Crystal; Case; Functional; Remark; Result
bare Ir(111); "C atom (bonded to 3 H and C; one of 2 alike) of intact adsorbed iPrOH, coverage 0.98 per nm²"; r2SCAN ΔSCF on r2SCAN+rVV10 geometries; not checked against measurements; "core-level C 1s binding-energy shift (relative to C bonded to 3 H and C in gaseous iPrOH, after adding the adsorbate-free surface's work function) -0.63 eV; initial-state part of the C 1s shift (relative to C bonded to 3 H and C in gaseous iPrOH, after adding the adsorbate-free surface's work function) 1.39 eV; final-state (screening) part of the C 1s shift (relative to C bonded to 3 H and C in gaseous iPrOH, after adding the adsorbate-free surface's work function) -2.02 eV"
amorphous SiO2 with 4.1 Si-CH3 per nm²; "C atom (in CHF2; bonded to H and 2 F, and to C of the surface) of reacted CF2 (turned into CHF2 (with H from the slab, on C)), coverage 0.69 per nm²"; HSE06 ΔSCF on r2SCAN+rVV10 geometries; "not checked against measurements; one small patch, and a learned potential made the glass; other products may be lower"; ΔBE(C 1s) vs. gas-phase CF2 (reference C bonded to 2 F) -3.84 eV